DFT results

Task: estimate the DFT-PBE result for In₃Ga₃As₂PSb₃ in Pm, monoclinic (remark: doubtful: it includes the strain energy of another functional's geometry).
Answer: InGaAsSb–InGaPSb mixing energy (Pm endmembers as reference) 7.807 meV per atom

Task: estimate the PBE+D3(BJ) result for Pb_{In} in beta-indium(II) selenide (6.25% Pb doping) (remark: doubtful: the moment doesn't fit the electron count, so bands are partly filled on this k-mesh).
Answer: M_tot per cell 0.751 μ_B and maximum atom-resolved spin moment 0.073 μ_B

Q: What does DFT-PBEsol give for the (112̄0) face of Bi2Te3-type indium sesquitelluride in R3̄m, rhombohedral (6.4 Å thick layer)?
A: The workfunction is 4.78 eV.

Q: What does DFT-r2SCAN give for Ni₂₀B₆Sn₃ in Fm3̄m, cubic (remark: doubtful: the moment doesn't fit the electron count, so bands are partly filled on this k-mesh)?
A: The maximum atom-resolved spin moment is 0.054 μ_B.

Task: estimate the DFT-PBEsol result for a (0001) film of Sb (about 7 Å thick, with As for the outermost Sb).
Answer: workfunction 5.02 eV

Task: estimate the PW91 result for HfZrSi2 in Pmn21 (remark: doubtful: it includes the strain energy of another functional's geometry).
Answer: E_f -0.86 eV per atom

Task: estimate the DFT-PBEsol result for the (0 1 0) face of In₂Ga₂P₃Bi in Cm, monoclinic (8.2 Å thick layer).
Answer: conduction band minimum below the vacuum level 3.84 eV

Q: What does DFT-PBEsol give for TcNi in P4/mmm, tetragonal (remark: doubtful: the cell and its end members may not have kept one structure)?
A: The ΔE_mix vs. Fm3̄m Tc and Fm3̄m Ni is -9.318 meV per atom.

Q: What does DFT-PBE give for the (0 1 0) face of ordered W₀.₂₅Mo₀.₇₅ in Immm, orthorhombic (8.9 Å thick layer) (remark: doubtful: it includes the strain energy of another functional's geometry)?
A: The surface energy is 3.06 J/m².

Task: estimate the DFT-PBEsol result for Sn2GeSi in R3m.
Answer: E_f 0.08 eV per atom

Task: estimate the PBE+D3(BJ) result for an atomically thin sheet of FeS (iron monosulfide) in P4/nmm, tetragonal (5L) (remark: doubtful).
Answer: workfunction 4.83 eV

Task: estimate the MACE-MPA-0 (machine-learned potential) result for MgNiF₄ in Cmmm, orthorhombic.
Answer: volume 11.4 Å^3/atom

Task: estimate the HSEsol result for BaLaFe2O6 in Fm-3m.
Answer: total magnetic moment per atom 0.90 μB per atom

Q: What does MACE-MPA-0 (machine-learned potential) give for a neutral Te vacancy (next to 1 Bi and 2 Sb) in a sheet of BiSbTe3 (20-atom cell, from the pure elements)?
A: The energy of formation is 1.08 eV.

Task: estimate the DFT-PBE result for Mg_{In} (next to 4 As) in In₂Ga₄P₃As₃ in P3m1, trigonal (1-in-6 replacement) (remark: doubtful).
Answer: energy of substitution -0.43 eV

Task: estimate the DFT-PBE result for SrIn₂As₂ in P6₃/mmc, hexagonal.
Answer: E_f -0.62 eV per atom

Task: estimate the PBE0@PBE result for the (1 0 0) face of ordered Mg₀.₅Zn₀.₅F₂ in Cmmm, orthorhombic (16.8 Å thick layer).
Answer: E_vac − E_VBM 11.17 eV

Q: What does HSE03 give for PbZnSe₂ in R3m, rhombohedral?
A: The computed minimum direct energy gap is 1.036 eV.

Q: What does MACE-MPA-0 (machine-learned potential) give for ordered Hf₀.₅Zr₀.₅Al₃ in Cmcm, orthorhombic?
A: The volume is 17.0 Å^3/atom.

Task: estimate the MACE-MPA-0 (machine-learned potential) result for neutral V_{Si} in Ni₃Si (trinickel silicide) in P4/mmm, tetragonal ((001) biaxial strain ε = +2%, 32-atom cell, Si-rich limit).
Answer: energy of formation 3.11 eV

Q: What does DFT-PBEsol give for the (112̄0) face of ordered CuGa₀.₅Al₀.₅O₂ in P3̄m1, trigonal (5.9 Å thick layer) (remark: doubtful: it includes the strain energy of another functional's geometry)?
A: The surface energy is 1.46 J/m².

Task: estimate the PW91 result for the (110) surface of Li2MgTl in Fm-3m (7.1 Å film) (remark: doubtful: it includes the strain energy of another functional's geometry).
Answer: surface energy 0.61 J/m²

Q: What does PET-OMat-S (machine-learned potential) give for MoSi₃C₄ in P4̄3m, cubic (remark: not the ground state)?
A: The shear modulus (VRH average) is 101.5 GPa, the Hill Young's modulus EH is 259.3 GPa, the highest Γ-point phonon frequency of the simulation cell is 771.6 cm⁻¹, the SiC–MoC mixing energy (F4̄3m endmembers as reference) is 271.7 meV per atom, the Poisson's ratio (Hill) is 0.278 and the speed of sound (longitudinal, polycrystalline) is 8.849 km s⁻¹.

Q: What does DFT-r2SCAN give for neutral V_{Mg} in ordered Mg₂Si₀.₂₅Ge₀.₇₅ in Pm3̄m, cubic (24 atoms per supercell)?
A: The computed width of the largest electronic gap close to EF is 0.479 eV and the computed E_LUMO − E_HOMO is 0.000 eV.